Task: estimate the WC result for CaMg2PAs (P3m1).
Answer: hole conductivity effective mass (directional harmonic mean) 0.290 m₀

Q: What does MN15-L give for monoclinic Mg2Hg2Se3S (Pm, no. 6) (remark: doubtful)?
A: The hole conductivity effective mass (directional harmonic mean) is 0.600 m₀.

Task: estimate the DFT-PBEsol result for cubic LiZrRhPb (F-43m, no. 216) (remark: doubtful).
Answer: hole conductivity effective mass (directional harmonic mean) 0.916 m₀

Q: What does DFT (r2SCAN) give for tetragonal InGaAl2Sb4 (I-4, no. 82)?
A: The hole conductivity effective mass (directional harmonic mean) is 0.136 m₀.

Q: What does vdW-DF-C09 give for rhombohedral NaIH6 (R-3m, no. 166)?
A: The hole conductivity effective mass (directional harmonic mean) is 0.559 m₀.

Q: What does MS-B86bl give for monoclinic In2SnI4 (C2/m, no. 12)?
A: The hole conductivity effective mass (directional harmonic mean) is 0.670 m₀.

Task: estimate the DFT (LDA) result for monoclinic Sn2Pt2S7Te (Cm, no. 8).
Answer: hole conductivity effective mass (directional harmonic mean) 0.384 m₀

Q: What does DFT (r2SCAN) give for rhombohedral YAgSeTe (R-3m, no. 166)?
A: The hole conductivity effective mass (directional harmonic mean) is 0.775 m₀.

Q: What does DFT-PBEsol give for monoclinic Ba3SrHf2Se8 (C2, no. 5) (remark: doubtful)?
A: The hole conductivity effective mass (directional harmonic mean) is 1.734 m₀.

Task: estimate the HISS+SOC result for MgZn4Se2STe2 (Cm).
Answer: hole conductivity effective mass (directional harmonic mean) 0.329 m₀ and excess enthalpy over a mechanical mixture of Cm MgZn4Se3Te2 and Cm MgZn4S3Te2 2.359 meV/atom

Task: estimate the DFT-PBEsol result for monoclinic Ga4Te3SSe2 (Cm, no. 8).
Answer: hole conductivity effective mass (directional harmonic mean) 0.247 m₀ and maximum zone-centre vibrational frequency of the computational cell 338.4 cm-1

Task: estimate the DFT-PBEsol result for rhombohedral Pb3Cd2S5 (R-3m, no. 166).
Answer: hole conductivity effective mass (directional harmonic mean) 0.551 m₀